Calculated properties

## amorphous InGaZnO4, In atom (bonded to 6 O; 2.68 Å from the defect) at interstitial H (charge -1; as a hydroxyl; nearest metals Ga at 2.5 Å, Ga at 2.7 Å, In at 2.7 Å, Zn at 2.7 Å and Ga at 2.8 Å)
LAK on r²SCAN geometries results
remark: such values missed their lab check, which had only other elements; a learned potential made the glass; it may ionize in a larger cell; metals trap two of the electrons, and in HSE06 such forms are almost never as stable as charge +1; includes a lasting rearrangement of the glass
indium-115 quadrupolar coupling C_Q: 140 MHz